First-principles data

When Al3Rh [Pmmn] is calculated with TPSS, the DOS within ~0.2 eV of EF is 0.119 states/eV per atom and the ΔE (vs. P63/mmc phase) is 33.49 meV/atom.

When 2H-tantalum(IV) telluride is calculated with SCAN, the DOS within ~0.2 eV of EF is 0.846 states/eV per atom.